Calculated properties

t-ZrO₂, +3% strain along [110], no Poisson relaxation by PBEsol => static dielectric constant 114; vs observed: unstrained ZrO2 (tetragonal, P42/nmc): static permittivity 26 (ceramic, 298 K, at 100 kHz)
O6 Pb1 Sr1 Zr2 [P4/mmm, No. 123] by r2SCAN => lattice constant a 4.152 Å, lattice constant c 8.309 Å, density 6.645 g/cm³, mean distance to the nearest neighbour 2.244 Å
alpha-MnTe [P63/mmc], -3% uniaxial strain along [0001] by PBE (remark: doubtful) => density of states within about 0.2 eV of the Fermi level 0.201 states/eV per atom
Ge1 Sn1 V2 [Pmmm, No. 47], under 12 GPa by PBE => density of states within about 0.2 eV of the Fermi level 0.781 states/eV per atom, mean Fermi velocity 3.804 10⁵ m/s
Cu1 I1 Li2 S3 Te1 [Cm, No. 8], under biaxial strain of -1% in the (010) plane by PBE => mean electron effective mass 0.36 m_e
Hf3 S8 Ti1, freestanding sheet by PBEsol => lowest optical phonon at the zone centre (negative if imaginary) -51.76 cm⁻¹
Bi2 Se1 Te2, freestanding sheet, in-plane εxx = εyy = +3% by HSE06@PBE => computed smallest direct gap 1.667 eV
In1 N4 Sc1 Y2 [C2/m, No. 12], -2.4% [001] uniaxial strain by PBEsol => lattice constant a 10.98 Å, lattice constant b 3.371 Å, lattice constant c 5.669 Å, density 6.324 g/cm³, mean distance to the nearest neighbour 2.297 Å, shortest distance from In to its first shell of neighbours 2.336 Å
Co1 Ru1 Si2 [P4/mmm, No. 123] by PET-OMat-S (machine-learned potential) => volume 12 Å³/atom
Fe2CoNi [P4mm] by MEAM (force field) => volume 12 Å³/atom
As1 Fe1 O3 [R3m, No. 160], +4.5% shear, axes [11̄00] and [0001] by PBE => mean distance to the nearest neighbour 1.865 Å, shortest distance from O to its first shell of neighbours 1.846 Å, longest distance from O to its first shell of neighbours 1.942 Å
Ba2 O6 Ru1 Ta1 [P4/mmm, No. 123], +3.6% biaxial strain parallel to (001), zero out-of-plane strain by SevenNet-0 (machine-learned potential) => energy relative to the unstrained cell 37.19 meV/atom, mean in-plane stress, positive in tension 11.04 GPa